{"formula": "P63/mmc Cd(0001) on Fm-3m Cu(111)", "xc": "r2SCAN+rVV10", "ideal work of separation (W_sep) [J m-2]": 1.95, "minimum atom–atom distance between film and substrate [Å]": 2.67, "interfacial contact potential [eV]": -1.03}
{"formula": "cubic BaO(100)/tetragonal BaTiO₃(100) junction, coincidence cell 3", "xc": "r2SCAN+rVV10", "ideal work of separation (W_sep) [J m-2]": 2.37, "minimum atom–atom distance between film and substrate [Å]": 1.89, "interface dipole potential step ΔV [eV]": -3.21}
{"formula": "hexagonal Co(0001)/trigonal MgBr₂(0001) junction", "xc": "r2SCAN+rVV10", "remark": "this method failed a lab check: work of separation", "ideal work of separation (W_sep) [J m-2]": 0.308}
{"formula": "cubic KMgF₃(100)/rhombohedral La₄Ti₃O₁₂(10-14) junction", "xc": "r2SCAN+rVV10", "ideal work of separation (W_sep) [J m-2]": 0.894, "minimum atom–atom distance between film and substrate [Å]": 1.97, "interface dipole potential step ΔV [eV]": -0.187}
{"formula": "cubic NaCl(100)/tetragonal BaMoO₄(001) junction", "xc": "r2SCAN+rVV10", "ideal work of separation (W_sep) [J m-2]": 0.597, "minimum atom–atom distance between film and substrate [Å]": 2.30, "interface dipole potential step ΔV [eV]": -0.281}
{"formula": "I4/mmm In(110) on P21/c ZrO2(11-1)", "xc": "r2SCAN+rVV10", "remark": "this method failed a lab check: work of separation", "ideal work of separation (W_sep) [J m-2]": 0.570}
{"formula": "P4/mmm FePt(001) on Fd-3m MgAl2O4(110)", "xc": "r2SCAN+rVV10", "remark": "this method failed a lab check: work of separation", "ideal work of separation (W_sep) [J m-2]": 1.61}
{"formula": "monoclinic NbAs₂(001)/orthorhombic AlGaN₂(110) [wurtzite (10-10)] junction, coincidence cell 3", "xc": "r2SCAN+rVV10", "remark": "this method failed a lab check: work of separation", "ideal work of separation (W_sep) [J m-2]": 2.15}